{"compound": "CaLa2ZrO6", "space_group": "P21/c", "method": "DFT (r2SCAN)", "theoretical bandgap energy [eV]": 4.8}
{"compound": "triclinic intermetallic Mg₅Rh₄Ga₂", "space_group": "P1̄, #2", "method": "HISS", "density of states N(E) averaged over approximately EF ± 0.4 eV [states/eV per atom]": 0.203}
{"compound": "monoclinic intermetallic Ru₂IrRhCo₃", "space_group": "Pm, #6", "method": "DFT (r2SCAN)", "density of states N(E) averaged over approximately EF ± 0.4 eV [states/eV per atom]": 1.018, "spin polarisation in the vicinity of the Fermi level [%]": -31.52, "largest on-site spin moment [μ_B]": 2.034}
{"compound": "InGa3P4", "space_group": "Pm-3m", "method": "DFT (r2SCAN)", "E_f [eV/atom]": 0.0}
{"compound": "monoclinic NbVO₅ (niobium vanadium oxide)", "space_group": "C2/m, #12", "system": "titanium-for-niobium substitution, substituted fraction x = 1/6", "method": "rVV10", "ΔE_sub [eV]": 1.5}
{"compound": "cubic intermetallic TiCrIrZn", "space_group": "F4̄3m, #216", "system": "(110)-oriented surface, slab thickness = 10.7 Å", "method": "MACE-MPA-0 (machine-learned potential)", "surface energy σ [J/m²]": 1.9}
{"compound": "tetragonal SrPd₂As₄ (strontium palladium arsenide)", "space_group": "I4/mmm, #139", "method": "DFT (PBEsol)", "bulk modulus K [GPa]": 80}
{"compound": "L12 PtNi3", "space_group": "Pm-3m", "system": "(311) surface, 6.5 Å film", "method": "WC", "density of states N(E) averaged over approximately EF ± 0.2 eV [states/eV per atom]": 1.584, "spin polarisation in the vicinity of the Fermi level [%]": -72.44, "largest on-site spin moment [μ_B]": 0.824}
{"compound": "monoclinic intermetallic Ta₂NbW₄", "space_group": "Cm, #8", "system": "vanadium-for-tantalum substitution (8-fold site), substituted fraction x = 1/8", "method": "PET-OMAD-S (machine-learned potential)", "ΔE_sub [eV]": 0.0}
{"compound": "monoclinic MgMoO₄ (magnesium molybdenum oxide)", "space_group": "C2/c, #15", "system": "2D sheet, 2 layers thick", "method": "HSE06+D3", "electron affinity [eV]": 4.4}
{"compound": "monoclinic Y₂C₃N₆", "space_group": "C2/m, #12", "method": "LAK", "theoretical width of the largest electronic gap close to EF [eV]": 2.869, "theoretical energy separation between the highest filled and lowest empty states [eV]": 2.869}
{"compound": "YMnFeGe₂ (yttrium manganese iron germanide)", "system": "(100) thin film, t ≈ 8 Å, outermost Mn atoms replaced with Re", "method": "hybrid DFT (HSE06)", "total magnetic moment per atom [μ_B/atom]": 0.9}
{"compound": "cubic RuO₂ (ruthenium oxide)", "space_group": "Pa3̄, #205", "system": "sulfur-for-oxygen substitution, substituted fraction x = 1/32", "method": "DFT (PBEsol)", "density of states N(E) averaged over approximately EF ± 0.4 eV [states/eV per atom]": 0.545}
{"compound": "monoclinic Cu₄Hf₂Se₅S", "space_group": "Pm, #6", "method": "DFT (PBEsol)", "atomic volume [Å3/atom]": 20}
{"compound": "triclinic HfZrMo₂O₁₀ (hafnium zirconium molybdenum oxide)", "space_group": "P1̄, #2", "method": "CHGNet 0.3.0+D3(BJ) (machine-learned potential)", "bulk modulus K [GPa]": 40}
{"compound": "tetragonal intermetallic Sc₅Ag₄In", "space_group": "P4/mmm, #123", "system": "(110)-oriented surface, slab thickness = 9.6 Å", "method": "DFT (PBEsol)", "density of states N(E) averaged over approximately EF ± 0.2 eV [states/eV per atom]": 1.028}